Computed values

Within DFT-r2SCAN, InAlAs2(110) with a ScAg4 overlayer is found to have an interface energy of 0.25 J/m².